Simulation summary

* reaction Rh(MeCp)(chd)* + O* → Rh(cyclo[C(CH2)CHCHCHCH])(chd)* + OH* on Rh(100), chd: 1,3-cyclohexadiene: optB88-vdW//rev-vdW-DF2 (remark: this method puts whole depositions too far uphill; an adsorbed state has a lower form, perhaps behind a barrier; an adsorbate's ring lies on the surface, and has nearly left its metal) reaction energy (each species adsorbed separately) -3.11 eV
* amorphous Ga-Zn-O with Ga:Zn = 5:1, Ga atom (bonded to 4 O; 2.72 Å from the defect) at interstitial H (charge -1; as a hydroxyl; nearest metals Ga at 2.5 Å, Zn at 2.5 Å, Ga at 2.6 Å, Ga at 2.7 Å and Ga at 2.9 Å): DFT (r2SCAN) (remark: not checked against measurements; a learned potential made the glass; metals trap two of the electrons; without the cell's charged background, about 0.2 eV higher per unit of positive charge; with the core hole its sign may differ) initial-state Ga 1s binding-energy shift (relative to its element's mean in the defect-free film) 0.23 eV, initial-state Ga 1s binding-energy shift (relative to the same atom without the defect) 0.18 eV
* HfO₂(001) (monoclinic, clean surface), surface O atom (bonded to 2 Hf, and to Ga of the adsorbate; 0.3 Å below the adsorbate-free surface's top heavy atom) beside intact adsorbed GaMe3, surface concentration Γ = 0.95 nm⁻²: PBEsol ΔSCF on r2SCAN+rVV10 geometries (remark: its lab check passed, but had no case like this; the surface is metastable, as it has a lower form) core-level O 1s binding energy (from the vacuum level of the adsorbate-free surface, calibrated to one measured line) 535.67 eV, core-level O 1s binding-energy shift (relative to the substrate's own line) -0.51 eV
* surface reaction HCOOH(ads) + F(ads) → HCOO(ads) + HF(ads) on Ir(100): optB88-vdW//rev-vdW-DF2 (remark: not checked against measurements) reaction energy (each species adsorbed separately) -0.33 eV
* diffusion of the interstitial F along the coincidence interface of Al3Sc(111) with Ti-terminated TiN(111), lattices matched 1:4 by surface cells, in-plane rotation 0°, TiN lattice strained to fit by -3.4% and -3.4%: RPBE (remark: the same calculation in r2SCAN missed its lab check; an idealized interface) segregation energy from the same defect in bulk Al3Sc (negative if bound) -0.43 eV
* aqueous conversion of [Cu(C5HF6O2)(H2O)4]⁺ (octahedral, doublet, ligand bound by 2 carbonyl O) to [Cu(C5HF6O2)(H2O)2]⁺ (square planar, doublet, ligand bound by 2 carbonyl O), balanced by liquid water; ligand, in any protonation state: hexafluoroacetylacetonate: LC-ωPBE-D3(BJ)/SMD//B3LYP-D4 with no outer waters (remark: not checked against measurements) standard Gibbs energy change at 25 °C 6.2 kJ/mol
* beta-Ga₂O₃, S_{O} defect, charge +4, on the O site with 3 Ga at 1.84 to 1.94 Å, atom: Ga with 4 O at 1.86 to 2.06 Å and 1 S at 2.39 Å, 2.3 Å from the defect: DFT (r2SCAN) (remark: metastable, as the same atoms form a lower defect) Bader charge of Ga (ground state) 1.89 e, change in the Bader charge of Ga (from the perfect crystal) -0.11 e
* gaseous BH2(NHMe), name: (methylamino)borane: binary-encounter-Bethe (BEB) theory on G0W0 levels//ωB97X-D3(BJ) (remark: not checked against measurements) electron energy at the peak of the ionization cross section 74 eV